First-principles data

compound, symmetry, system, functional, result
Ag3Sn, P-6m2, 119Sn Mössbauer spectrum, r2SCAN meta-GGA, δ(Sn) relative to CaSnO3 or SnO2 2.57 mm/s; Sn Mössbauer ΔEQ 0.46 mm/s; Vzz at the Sn nucleus -5.51 ×10²¹ V/m²; asymmetry parameter of the electric field gradient at Sn 0.00
Tl2GeF7, P1, -, r2SCAN meta-GGA, Ge 4p PDOS per atom integrated over occupied states 0.7; mean energy of the filled germanium 4p states measured from the valence band edge -4.89 eV; F 2p PDOS per atom integrated over occupied states 5.6; mean energy of the filled fluorine 2p states measured from the valence band edge -2.84 eV